Simulation summary

According to HSE06 hybrid DFT, the (100) surface of Al5P2Sb3 [Imm2] (8.3 Å film) has a calculated band gap of 1.64 eV.

According to BEEF-vdW, an Ag$_9$Cu(101) slab [P4/mmm] (8.5 Å film) (remark: doubtful: it includes the strain energy of another functional's geometry) has a surface formation energy of 0.92 J m⁻².

At the r2SCAN+rVV10 level, $\mathrm{Ta_{Zr}}$ in Sr$_2$ZrPbO$_6$ [P2$_1$/c] (1 in 4) (remark: doubtful: it includes the strain energy of another functional's geometry) shows a substitution energy of 1.24 eV.

According to DFT (PBEsol), EuLaI4 [C2/c] has a spin polarization P close to the Fermi level of 15.63 % and a highest spin magnetic moment among all atomic sites of 6.954 Bohr magnetons.